Calculated properties

When Ga5InN6 [P3m1] (ε_biax = -0.5% in the (0001) plane) is calculated with r²SCAN, the hole effective mass (harmonic mean over directions) is 0.604 m_0, the strain energy is 0.770 meV/atom and the avg. in-plane stress (+ = tension) is -2.046 GPa.
We ran r²SCAN on Pb2ZrSnO6 [Amm2] (ε_biax = -1% in the (100) plane) and found that its hole effective mass (harmonic mean over directions) is 0.681 m_0, its strain energy is 2.829 meV/atom and its avg. in-plane stress (+ = tension) is -2.910 GPa.
We ran PBE on GeTiO4 [F-43m] (cell parameters taken from GeSiO4) (remark: doubtful) and found that its hole effective mass (harmonic mean over directions) is 2.324 m_0.
When a 2D sheet of VReS4 is calculated with BLYP, the hole effective mass (harmonic mean over directions) is 2.936 m_0.
When Ge2HfTiO6 [P4/mmm] is calculated with PBE (remark: doubtful), the hole effective mass (harmonic mean over directions) is 1.637 m_0.
When 24R-ZnS ((11-20) in-plane biaxial strain of +3%, no out-of-plane cell relaxation) is calculated with PBE, the hole effective mass (harmonic mean over directions) is 0.404 m_0, the strain energy is 16.50 meV/atom and the avg. in-plane stress (+ = tension) is 4.332 GPa. As measured, unstrained ZnS (phase not stated) has a hole mass of 0.58 m_e (300 K, zincblende and wurtzite not distinguished).
When Ba4TiSnO8 [C2/m] is calculated with PBEsol (remark: doubtful), the hole effective mass (harmonic mean over directions) is 1.548 m_0.
We ran r²SCAN on In2Ga3N5 [C2] and found that its hole effective mass (harmonic mean over directions) is 0.290 m_0.
We ran rev-vdW-DF2 on MgSO4 [Cmcm] (-1% biaxial strain in the (001) plane) (remark: doubtful) and found that its hole effective mass (harmonic mean over directions) is 1.980 m_0.
When Mg3P2 [P-3m1] is calculated with r²SCAN, the hole effective mass (harmonic mean over directions) is 0.334 m_0.
When Li2SrSiO4 [P3121] ([11-20], [1-100] shear strain component = +2.25%) is calculated with PBEsol (remark: doubtful), the hole effective mass (harmonic mean over directions) is 3.195 m_0.
When MgCdZnSe3 [P3m1] (cell parameters taken from MgCdZnS3) is calculated with WC, the hole effective mass (harmonic mean over directions) is 0.325 m_0.
We ran r2SCAN+rVV10 on vacancy-ordered double perovskite K2PtBr6 [Fm-3m] (remark: doubtful) and found that its hole effective mass (harmonic mean over directions) is 1.218 m_0.
We ran BLYP on 2H-SiC [P63mc] ([1-100], [0001] shear strain component = +1.5%) and found that its hole effective mass (harmonic mean over directions) is 0.654 m_0, its strain energy is 1.175 meV/atom and its τ is 2.284 GPa. Measurements on unstrained SiC (phase not stated) find a hole mass of 1 m_e (mean value).
When a 2D sheet of PtSe2 (uniaxial strain of +2.4% in the sheet plane, transverse to the shortest primitive vector, no Poisson relaxation) is calculated with PBE, the hole effective mass (harmonic mean over directions) is 0.696 m_0, the strain energy is 4.797 meV/atom and the in-plane uniaxial stress (+ tensile, − compressive) is 1.679 N/m.
We ran PBEsol on ZnGe2O5 [Cmcm] (remark: doubtful) and found that its hole effective mass (harmonic mean over directions) is 1.276 m_0.